KFr2IBr2 (space group #12)
functional: hybrid DFT (HSE06)
remark: doubtful: it includes the strain energy of another functional's geometry
mixing energy relative to Fr2KI3 and Fr2KBr3 in the P-3m1 structure: 5.809 meV/atom